Relaxed structures from a DFT study of an ordered alloy with Zn on 1 of 16 Ge sites in Ge (Fd-3m); neutral Ge15Zn cell of symmetry F-43m, in shear on (111) along [11-2]

They can include metastable forms, forms that only their symmetry keeps from distorting, and reference structures, such as a clean host or a free molecule. Many lattices were held, and may come from another functional.

The crystal with its guest (Ge15Zn), relaxed in RPBE with its shear strain held at 28% and its other strains free:
{"group": "Cm", "cell": {"a": 13.413, "b": 8.564, "c": 9.26, "beta": 133.1}, "sites": [["Ge", "2a", 0.3751, 0, 0.6244], ["Ge", "2a", 0.3753, 0, 0.1267], ["Ge", "2a", 0.3887, 0.5, 0.6355], ["Ge", "2a", 0.3887, 0.5, 0.1427], ["Ge", "2a", 0.494, 0, 0.9936], ["Ge", "2a", 0.4953, 0, 0.4947], ["Ge", "2a", 0.4978, 0.5, 0.4974], ["Ge", "4b", 0.12, 0.2511, 0.1212], ["Ge", "4b", 0.1329, 0.251, 0.6333], ["Ge", "4b", 0.246, 0.2538, 0.9978], ["Ge", "4b", 0.2464, 0.2543, 0.4939], ["Zn", "2a", 0.4945, 0.5, 0.9927]]}
